With PET-OMat-S (machine-learned potential), we obtain for orthorhombic TaReTe4 (Pmmn, #59) (remark: doubtful: it includes the strain energy of another functional's geometry) a formation energy from the elements of -0.17 eV/atom.
With DFT-HSE06, we obtain for trigonal Cu7Au2 (P-31m, #162) (remark: doubtful: it includes the strain energy of another functional's geometry) a formation energy from the elements of 0.00 eV/atom.
With r²SCAN+rVV10, we obtain for trigonal PtZrSnSe6 (P-31m, #162) a formation energy from the elements of -0.80 eV/atom.
Calculations on orthorhombic Zn2CdS3 (Cmc21, #36) with DFT-HSE06 yield a formation energy from the elements of -0.91 eV/atom.